First-principles data

r2SCAN with semicore states gives an In atom (bonded to 6 O at 2.12 to 2.22 Å) in amorphous phase of InGaZnO₄ (270 K/ps quench) (quenched structure 6, no defects) (remark: such values missed their lab check, which had only other elements; a learned potential made the glass) a quadrupole coupling C_Q of ¹¹⁵In of -118 MHz.